DFT results

r2SCAN predicts that an O atom (bonded to 2 In and 2 Zn; 3.25 Å from the defect) at an O vacancy (charge 0; the missing O was bonded to 1 In, 1 Ga and 1 Zn; nearest metals Zn at 1.7 Å, Ga at 1.7 Å, In at 2.5 Å, Ga at 2.6 Å and In at 2.9 Å) in amorphous InGaZnO4 (remark: such values missed their lab check; a learned potential made the glass; includes a lasting rearrangement of the glass) has a ¹⁷O NMR quadrupolar coupling parameter C_Q of 1.32 MHz and an EFG asymmetry parameter η of 0.82.
HSE06 on r2SCAN geometries gives a Ga atom (bonded to 4 O; to 5 O without the defect; 3.56 Å from the defect) at an O vacancy holding one H (charge +1; as H on metal; the missing O was bonded to 2 In and 1 Ga; nearest metals Ga at 1.7 Å, In at 2.1 Å, In at 2.8 Å, Ga at 3.1 Å and Ga at 3.2 Å) in amorphous indium gallium oxide with an atomic In:Ga ratio of 1:1 (remark: such values missed their lab check; a learned potential made the glass) a ⁷¹Ga quadrupolar coupling constant C_Q of -18.8 MHz.
PBEsol gives yttrium- and silicon-doped Pca2_1 HfO2 with the two dopants on 12.5% and 6.25% of the cation sites respectively and 3.12% of the O sites vacant for charge compensation (stress-free, one quasi-random Hf26Y4Si2O62 cell, uniform polarization reversal with oxygen crossing the cation planes, through Pbcm) (remark: not checked against measurements; the polar phase is strongly distorted) a polarisation switching barrier of 182.1 meV per formula unit, a total energy change on polarization reversal with the dopant configuration frozen of 29.6 meV per formula unit and a P_s along c (ΔP/2) of 74.5 μC cm⁻².
HSE06-D3(BJ) on r2SCAN+rVV10 geometries gives one H2 molecule on free-standing monolayer 1H-WSe2 with two Se vacancies, one in each face and as close as they can be (at the transition state for passing through) (remark: the gas bonds to the opening on its way, and may stay there; the molecule splits and forms again on the way; the molecule can also react with the sheet) a theoretical E_gap(Γ) for a sheet supercell of 79 atoms of 1.17 eV.
rev-vdW-DF2 predicts that Rh(111) with adsorbed CF3 has a Bader charge on the adsorbate (net) of -0.34 e, a work-function difference between the surface with and without the adsorbate, one adsorbate per 1.01 nm² of 0.41 eV and a highest-frequency harmonic mode of the adsorbate of 970 cm-1.
r2SCAN+rVV10 predicts that 1H-MoS2 monolayer, free-standing, with two side-by-side S vacancies in the upper S plane and one Ag atom (at the transition state for passing through) has a structural deformation energy of the sheet of 5.34 eV.
RPBE ΔSCF on r2SCAN+rVV10 geometries predicts that an As atom (bonded to 3 H, and to Cu of the surface) of intact adsorbed AsH3 on bare Cu(111) (coverage 1.14 per nm²) (remark: not checked against measurements) has an E_B(As 3d5/2) + Φ(adsorbate-free surface) − E_B(As 3d5/2 of As bonded to 3 H in gas-phase AsH3) of -1.63 eV.
transition-state theory on HSE06-D3(BJ)//r2SCAN+rVV10 gives the reaction [C4H10O3Si]H* + MoO2Cl2 → [C4H10O3Si]MoO2Cl* + HCl at a full inhibitor layer of butyltrihydroxysilane (bound by Si(nBu)(OH)3 + OH* → SiC4H11O3* + H2O; 3.6 per nm²) on OH-terminated amorphous Al2O3 (7.2 OH nm⁻²) (1.11 nm² cell, gas at 10 Pa) (remark: not checked against measurements; an unconfirmed saddle; one patch of a glass that a learned potential made; the slab has a lower form; with estimated vibrations) an Arrhenius activation energy referenced to the adsorbed state at 400 °C of 0.87 eV, a common logarithm of the forward reaction rate coefficient (per second, from the adsorbed state) at 400 °C of 6.7 and a log10 of the reaction probability at 400 °C of -4.9.
LAK on r2SCAN geometries gives Si-doped InGaZnO4 (R3m, 6.25% of Zn sites, 7.7×10²⁰ cm⁻³) (crystal with Ga and Zn in separate layers, periodic array of neutral dopants, at the undoped r2SCAN lattice, site symmetry m, no spin-orbit coupling) (remark: the same calculation in HSE06 missed its lab check) a shift of the absorption onset to higher energy on filling the rigid bands of the undoped host with as many electrons of 1.409 eV, an optical effective mass of the undoped host in the rigid-band approximation at the same electron concentration of 0.497 m_0 and an unscreened intraband plasma energy ħω_p of the dopant-free host with the Fermi level rigidly shifted to the same electron density of 2.06 eV.
optB88-vdW//rev-vdW-DF2 predicts that the elementary step CNH* + * → CN* + H* on NbSi2(10-12) with Si termination (remark: the same calculation in rev-vdW-DF2 missed its lab check; the surface itself rearranges) has an activation energy from the adsorbed reactant of 1.37 eV.
ωB97M(2)//PBE0-D3(BJ) gives the gas-phase reaction AlBr3(AsH3) → AlBr3 + AsH3 (remark: this method missed its lab check) a ΔH_diss(298 K) of the bond of 59.8 kJ mol⁻¹.
ωB97M-V//ωB97X-D3(BJ) predicts that the gas-phase dissociation SiH3Ph⁺ → SiH2Ph + H⁺ (remark: not checked against measurements) has a D(0 K) of 8.35 eV.